Formula  Symmetry  Functional  High-frequency dielectric constant ε∞ (r2SCAN)
AgBiP2Se6  R-3  r2SCAN  9.01